- amorphous In-Ga-O with In:Ga = 1:5, O atom (bonded to 3 Ga; 2.62 Å from the defect) at an O vacancy holding one H (charge -1; as H on metal; the missing O was bonded to 1 In and 2 Ga; nearest metals In at 1.8 Å, Ga at 2.0 Å, Ga at 2.2 Å, Ga at 3.3 Å and Ga at 3.5 Å): LAK on r²SCAN geometries (remark: such values missed their lab check; a learned potential made the glass; metals trap two of the electrons, and in HSE06 such forms are almost never as stable as charge +1) quadrupole coupling C_Q of ¹⁷O 5.18 MHz
- monoclinic HfO2(001)/amorphous SiO2 stack, Si atom (bonded to 3 O at 1.61 to 1.67 Å and 1 Si at 2.38 Å; 1.4 Å from the defect's centre; 0.9 Å into the amorphous SiO2 from the interface) at an O vacancy (charge 0; 1.9 Å into the amorphous SiO2 from the interface) in a stack: r²SCAN ΔSCF on HSE06 geometries (remark: atoms' shifts narrowly missed their lab check; one small model of the interface; the frozen core made Si's shifts 12% too large in test molecules) core-level Si 2p binding-energy shift (relative to the same atom without the defect) -0.59 eV
- amorphous mixed oxide of indium, gallium and zinc in the atomic proportions 3:2:1, O atom (bonded to 1 In and 2 Ga; 3.90 Å from the defect) at interstitial H (charge +1; as a hydroxyl; nearest metals In at 2.6 Å, In at 2.7 Å, In at 2.7 Å, Ga at 2.8 Å and In at 3.0 Å): LAK on r²SCAN geometries (remark: such values missed their lab check; a learned potential made the glass) quadrupole coupling C_Q of ¹⁷O 5.22 MHz
- aqueous cleavage of the Si-O bond of Si-OH at a corner of the cage Si4O6, whose other corners bear H (a cluster model of SiO2) by HF2⁻, associative attack at 1 molar etchant, with 3 more water molecules included explicitly: ωB97M-V/SMD//B3LYP-D4 (remark: this method missed its lab check) electronic energy of the first transition state relative to the separated reactants (Si-F forms) -35.0 kJ/mol, electronic energy of the second transition state relative to the separated reactants (Si-F forms and 3 H transfers) -37.8 kJ/mol, electronic energy of the second intermediate relative to the separated reactants (adduct) -101.5 kJ/mol, electronic energy of the third transition state relative to the separated reactants (Si-O breaks) -74.0 kJ/mol
- HfO2 (space group Pca2_1, #29), H_i-Sc_Hf complex, charge -1, spin 1/2, about C1 symmetry, nucleus: Hf with 7 O at 2.05 to 2.30 Å and 1 H at 2.32 Å, 2.32 Å from the atom with the most spin: DD-PBE0 on HSE06 geometries (remark: this charge is never the stable one; the electron may be partly the host's own) net spin on the atom (in its Voronoi cell) 0.097 electrons
- amorphous In-Zn-O with In:Zn = 1:5, O atom (bonded to 1 In and 3 Zn at 1.89 to 2.16 Å), melt-quench model no. 4, without defects: r²SCAN with semicore states (remark: such values missed their lab check; a learned potential made the glass) quadrupole coupling C_Q of ¹⁷O 2.24 MHz
- 5-atom Sn cluster on the clean buckled-dimer Ge(100)-p(2×2) surface, lowest-energy structure found, unreacted with the surface: rev-vdW-DF2 (remark: the same calculation in r2SCAN+rVV10 missed its lab check; the program warned about an electronic state; the flat form isn't level) binding energy per atom against free atoms (positive if bound) 3.40 eV
- ZnF2(110) with one added ZnF2 unit, ligand transfer F* + AlCl(CH3)2 → Cl* + AlF(CH3)2, which hands Cl to the added Zn atom (originally bonded to 5 F), 1.65 nm² cell: HSE06-D3(BJ)//r²SCAN+rVV10 (remark: r2SCAN+rVV10 missed its lab check on barriers; a higher saddle may lie on the way; the product has a lower form) overall barrier (largest rise from any state to a later one, desorption included) 2.07 eV